Crystal & Space group & Case & Method & Remark & Result \\
\hline
Ru & Fm-3m & interstitial B at the intrinsic stacking fault on (111), relative to its lowest site in the bulk & r²SCAN (VASP) & not checked against measurements & segregation energy at a site with 6 ruthenium neighbours, 0.0 Å from the fault centre 1.870 eV; segregation energy at a site with 6 ruthenium neighbours, 2.3 Å from the fault centre 0.931 eV; segregation energy at a site with 6 ruthenium neighbours, 4.3 Å from the fault centre 0.082 eV \\
phosphosilicate glass with one P to eight Si (modelled as Si32P4O74) & - & reaction Si-O + H2 → Si-H + H-O of one molecule with one Si-O bond, at one 1.63 Å bond picked for a low transition state, with the attacked Si bonded to 4 O, and the leaving O to 2 Si at an angle of 132° to the bond, in the product & r²SCAN+rVV10 & the glass is a bond-switching model & r(Si_attacked–O_leaving) 2.70 Å; Si–H attack distance (target atom to the attacking atom of the molecule) 1.45 Å; H–H separation between the attacking and transferring atoms of the molecule 2.34 Å; d(O_leaving–H_transferred) 0.96 Å \\